r2SCAN on HSE06 geometries run on α-Al2O3 in R-3c, interstitial Ir, charge -2, spin 1/2, about C1 symmetry, nucleus: Al with 6 O at 1.84 to 1.99 Å, 4.37 Å from the atom with the most spin (remark: a lower, rearranged state exists) finished: quadrupole coupling constant C_Q(²⁷Al) = -4.62 MHz, Voronoi atomic spin population ρ = 0.012 electrons
r2SCAN + Landauer transport run on NiAl (CsCl structure) Σ3 (111)[1-10] STGB containing Ru substituted for Al, 7.04 solutes per nm² of boundary (remark: this method missed its lab check on pure metals' clean boundaries; may not be converged) finished: change in specific resistance relative to the clean grain boundary = -0.066 fΩ m², resistance-area product = 0.634 fΩ m², mean electron reflection probability = 40.6 %, Landauer conductance per unit area = 0.6415 ×10¹⁵ S/m²